DFT results

Formula & Functional & Remark & Result \\
\hline
Nb₃TeCl₇ (2L) & r2SCAN+rVV10 & - & ideal work of separation 0.231 J/m2; shear stiffness 13.5 GPa/nm; vertical separation Δz from the lower layer's top atom to the upper layer's bottom atom 2.937 angstrom \\
spinel Co₃O₄(110)/rhombohedral SrCN₂(01-12) stack & r2SCAN+rVV10 & - & work of separation W_sep 1.19 J/m2; shortest distance across the interface 1.91 angstrom; interfacial dipole energy 1.43 eV \\
antifluorite Rh₂P(111)/tetragonal Bi₂O₂Se(101) stack & r2SCAN+rVV10 & this method failed a lab check: work of separation & work of separation W_sep 1.01 J/m2 \\
Ti(0001) on CaO(110) (rock salt structure) & r2SCAN+rVV10 & - & interface distance d_int 2.27 angstrom \\
tetragonal GeO₂(110)/cubic GaSb(110) stack & r2SCAN+rVV10 & - & work of separation W_sep 1.09 J/m2; shortest distance across the interface 1.98 angstrom; interfacial dipole energy 1.20 eV \\
cubic MgSe(100) grown on tetragonal BaTiO₃(100) & r2SCAN+rVV10 with HSE06 band edges & - & valence band offset of MgSe with respect to BaTiO₃ 2.20 eV; conduction band offset of MgSe with respect to BaTiO₃ 1.45 eV \\
cubic CdSe(100) grown on tetragonal InGaSb₂(001) [zincblende (100)], lattice match 4 & r2SCAN+rVV10 with HSE06 band edges & not checked against measurements & valence band offset of CdSe with respect to InGaSb₂ -1.16 eV; conduction band offset of CdSe with respect to InGaSb₂ 0.12 eV \\
film of tetragonal MoSi₂(001) on tetragonal HfO₂(001) & r2SCAN+rVV10 with HSE06 band edges & this method failed a lab check: a barrier's change between two metals on one substrate & barrier height ΦBn 1.44 eV; barrier height ΦBp 4.86 eV \\